Calculated properties

Sr2Ga2O5 (Ima2)
functional: HSE
magnetic moment: 0.00 μB/atom

PbFe2O4 (Ama2)
functional: r2SCAN+U
magnetic moment: 0.00 μB/atom

BrClNa2Rb2Sb2Sn2 (P-3m1, No. 164)
functional: Boltzmann equation in r2SCAN+rVV10
share of the lattice thermal conductivity that is tunnelling between modes at 300 K by the Boltzmann equation in r2SCAN: 9.13 %
ratio of the best direction's lattice thermal conductivity to the worst's at 300 K by the Boltzmann equation in r2SCAN: 1.88
lattice thermal conductivity in its worst direction at 300 K by the Boltzmann equation in r2SCAN: 0.78 W/(m K)
mean width of the phonons, as a share of their frequency, at 300 K by the Boltzmann equation in r2SCAN: 3.64 %
mean lattice thermal conductivity at 300 K by the Boltzmann equation in r2SCAN: 1.25 W/(m K)

B2Ta3 (P4/mbm, No. 127)
functional: PBEsol, harmonic
lowest optical phonon at Γ (negative if imaginary) by PBEsol: 145 cm⁻¹
highest phonon at Γ without the LO shift by PBEsol: 621 cm⁻¹
lowest phonon among the waves that double the cell (negative if imaginary) by PBEsol: 89 cm⁻¹
most imaginary phonon (negative, or 0 if there is none) by PBEsol: 0 cm⁻¹
top of the phonon spectrum by PBEsol: 621 cm⁻¹
mean phonon frequency by PBEsol: 318 cm⁻¹

CaPbSe4Sr2 (P4/mmm, No. 123)
functional: r2SCAN+rVV10
density: 5.28 g/cm³
energy above competing phases: 17 meV/atom
cohesive energy: 4.43 eV/atom

O4PtSn (Cmmm, No. 65), (010) surface plane
functional: r²SCAN
surface energy: 1.29 J/m2

Rb12Se19Th6 (P1, No. 1)
functional: r2SCAN+rVV10
shear modulus: 15 GPa
Young's modulus: 38 GPa

Zn(OH)2·H2O (R3, No. 146)
functional: r2SCAN, of the electrons alone, at long wavelengths
birefringence: 0.006
refractive index: 1.523

V3S5 (C2/m)
functional: r²SCAN
remark: the magnetic order is undecided
largest atomic moment: 1.55 μB
magnetisation: 0.01 T
size of the spin polarisation at Fermi level: 12 %

indium nitride (Pbam, No. 55), (601) surface plane
functional: r²SCAN
surface energy: 1.47 J/m2

molybdenum monoboride (Pnma, No. 62), (101) surface plane
functional: r²SCAN
surface energy: 3.03 J/m2

potassium cuprate(III) (Cmcm, No. 63), temperature: 300
functional: Boltzmann equation in the hybrid HSE06
mean lattice thermal conductivity at 300 K by the Boltzmann equation in HSE06: 6.50 W/(m K)
lattice thermal conductivity in its worst direction at 300 K by the Boltzmann equation in HSE06: 1.81 W/(m K)
ratio of the best direction's lattice thermal conductivity to the worst's at 300 K by the Boltzmann equation in HSE06: 8.19
mean width of the phonons, as a share of their frequency, at 300 K by the Boltzmann equation in HSE06: 2.70 %
share of the lattice thermal conductivity that is tunnelling between modes at 300 K by the Boltzmann equation in HSE06: 5.00 %